Simulation summary

[r2SCAN meta-GGA] Cs2BaCd2O4 in #12: distance to the next valence band = 0.02 eV
[r2SCAN+rVV10] CsTlCaCl6 in #149: distance to the next valence band = 0.00 eV